NaTmO2 (I41/amd)
functional: PBE
mean atomic volume: 14 Å^3/atom

Li2Sn2C3 (R3m), at 4 GPa
functional: PBE+D3
mean atomic volume: 14 Å^3/atom

GaAl$_{4}$As$_{5}$ (Imm2), +1% [001] uniaxial strain
functional: PBE+D3(BJ)
mean atomic volume: 23 Å^3/atom

WMo (Ama2), (010)-plane biaxial strain: -0.8%
functional: r²SCAN
mean atomic volume: 16 Å^3/atom